First-principles data

bilayer of GaSe-type Ga2SSe (Se-Ga-Ga-S from the bottom) on PtSe2 in AbC AbbA stacking, atomic planes listed from the bottom, A/B/C for anions, layers strained to share one in-plane unit cell
functional: rev-vdW-DF2 with spin-orbit coupling
remark: not checked against measurements
valence band maximum relative to the vacuum above (at 0.25 of the way from Γ to K): -5.596 eV
share of the valence band maximum on layer 1 from the bottom: 71 %
share of the valence band maximum on layer 2 from the bottom: 29 %
conduction band minimum relative to the vacuum above (at 0.48 of the way from Γ to M): -4.554 eV
share of the conduction band minimum on layer 1 from the bottom: 93 %
share of the conduction band minimum on layer 2 from the bottom: 7 %